Compound & Space group & System & Functional & Remark & Equilibrium activation energy of diffusion by vacancies, from its most stable site [eV] \\
\hline
Au & Fm-3m, cubic & hafnium impurity atoms dissolved & RPBE on r2SCAN geometries & the same calculation in r2SCAN missed its lab check on differences between solutes & 1.59 \\
Re & P6₃/mmc, hexagonal & vanadium impurity atoms dissolved & optB86b-vdW on r2SCAN geometries & the same calculation in r2SCAN missed its lab check on differences between solutes & 4.74 \\
Hf & P6₃/mmc, hexagonal & gallium impurity atoms dissolved & r2SCAN meta-GGA & this method missed its lab check on differences between solutes & 3.36 \\
Mo & Im-3m & dissolved Ca & r2SCAN meta-GGA & this method missed its lab check on differences between solutes & 4.14 \\
Al & Fm-3m & dissolved Mo & PBEsol on r2SCAN geometries & the same calculation in r2SCAN missed its lab check on differences between solutes & 2.96 \\
Ti & P6₃/mmc, hexagonal & rhodium impurity atoms dissolved & r2SCAN meta-GGA & this method missed its lab check on differences between solutes; this route is in doubt & 2.83 \\
W & Pm-3n, cubic & osmium impurity atoms dissolved & optB86b-vdW on r2SCAN geometries & the same calculation in r2SCAN missed its lab check on differences between solutes & 6.76 \\
Ir & Fm-3m & dissolved Bi & optB86b-vdW on r2SCAN geometries & the same calculation in r2SCAN missed its lab check on differences between solutes & 3.53 \\
Os & P6₃/mmc, hexagonal & manganese impurity atoms dissolved & optB86b-vdW on r2SCAN geometries & the same calculation in r2SCAN missed its lab check on differences between solutes & 6.17 \\
Rh & Fm-3m, cubic & bismuth impurity atoms dissolved & RPBE on r2SCAN geometries & the same calculation in r2SCAN missed its lab check on differences between solutes & 2.94 \\